DFT results

Crystal; Symmetry; Functional; Calculated bandgap energy [eV]
Au5CaGe2; Immm, No. 71; hybrid DFT (HSE06); 0.00
CoSmSi; P4/nmm, No. 129; DFT (LDA); 0.00